Computed values

[r2SCAN meta-GGA] non-crystalline In–Ga–Zn oxide with [In]:[Ga]:[Zn] = 1:1:4, In atom (with a share of the trapped electrons; neighbours O at 2.14, 2.17, 2.22 and 2.24 Å; nearest metal In at 2.90 Å; 4.18 Å from the defect) at interstitial H (charge -1; as a hydroxyl; nearest metals Zn at 2.2 Å, Zn at 2.7 Å, In at 2.7 Å, Zn at 2.7 Å and Zn at 2.8 Å) (remark: a learned potential made the glass; it may ionize in a larger cell; metals trap two of the electrons, and in HSE06 such forms are almost never as stable as charge +1): change in s-orbital occupation in the atomic sphere relative to the same atom in the defect-free structure = 0.11
[r2SCAN meta-GGA] non-crystalline Ga-Zn oxide of metal composition Ga:Zn = 1:5, Zn atom (with a share of the trapped electrons; neighbours O at 1.91, 2.05 and 2.37 Å; nearest metal Zn at 2.50 Å; 2.4 Å from the defect) at interstitial H (charge -1; as a hydroxyl; nearest metals Zn at 2.3 Å, Zn at 2.4 Å, Ga at 2.5 Å, Zn at 2.5 Å and Zn at 2.6 Å) (remark: a learned potential made the glass; it may ionize in a larger cell; metals trap two of the electrons, and in HSE06 such forms are almost never as stable as charge +1; includes a lasting rearrangement of the glass): change in s-orbital occupation in the atomic sphere relative to the same atom in the defect-free structure = 0.09
[r2SCAN meta-GGA] amorphous In-Ga-Zn oxide (In:Ga:Zn = 5:1:3), In atom (with a share of the trapped electrons; neighbours O at 2.14, 2.18 and 2.20 Å; nearest metal In at 2.84 Å; 4.04 Å from the defect) at interstitial H (charge -1; as a hydroxyl; nearest metals Zn at 2.5 Å, Zn at 2.6 Å, Zn at 2.6 Å, In at 2.9 Å and In at 2.9 Å) (remark: a learned potential made the glass; metals trap two of the electrons, and in HSE06 such forms are almost never as stable as charge +1; includes a lasting rearrangement of the glass): change in s-orbital occupation in the atomic sphere relative to the same atom in the defect-free structure = 0.20
[r2SCAN meta-GGA] low-density non-crystalline InGaZnO4 (mass density 5.24 g/cm³), Zn atom (with a share of the trapped electrons; neighbours O at 1.95 and 2.27 Å; H at 1.75 Å; nearest metal Ga at 2.32 Å; 1.75 Å from the defect) at an O vacancy holding one H (charge -1; as H on metal; the missing O was bonded to 1 In and 2 Zn; nearest metals Zn at 1.9 Å, In at 2.4 Å, Zn at 2.8 Å, Ga at 3.2 Å and Ga at 3.4 Å) (remark: a learned potential made the glass; metals trap two of the electrons, and in HSE06 such forms are almost never as stable as charge +1): change in s-orbital occupation in the atomic sphere relative to the same atom in the defect-free structure = 0.13